Calculated properties

Task: estimate the LAK on r²SCAN geometries result for an In atom (with a share of the trapped electrons; neighbours O at 2.18, 2.19, 2.20 and 2.22 Å; nearest metal In at 2.85 Å; 2.13 Å from the defect) at an O vacancy holding one H (charge -1; as H on metal; the missing O was bonded to 2 In and 1 Ga; nearest metals In at 1.9 Å, Ga at 1.9 Å, In at 2.1 Å, Zn at 3.9 Å and Zn at 3.9 Å) in amorphous InGaZnO4 of low density (5.53 g/cm³) (remark: such values missed their lab check, which had only other elements; a learned potential made the glass; metals trap two of the electrons, and in HSE06 such forms are almost never as stable as charge +1).
Answer: C_Q(¹¹⁵In) -244 MHz and electric-field-gradient (EFG) asymmetry η 0.84